Q: What does PET-OMAD-S (machine-learned potential) give for Nb₄Zn₃ [P6/mmm, no. 191] (in the Nb₄Al₃ lattice)?
A: The isotropic shear modulus μ (Hill approximation) is 73.99 GPa, the Young's modulus (Voigt–Reuss–Hill average) is 186.6 GPa, the C11 is 212.7 GPa, the C12 is 89.92 GPa, the C13 is 71.65 GPa and the C33 is 282.3 GPa.

Q: What does PET-OMat-S (machine-learned potential) give for Ti₅Ru₃ [P4/mmm, no. 123]?
A: The isotropic shear modulus μ (Hill approximation) is 83.40 GPa, the Young's modulus (Voigt–Reuss–Hill average) is 214.8 GPa, the C11 is 321.2 GPa, the C12 is 92.21 GPa, the C13 is 102.0 GPa and the C33 is 282.6 GPa.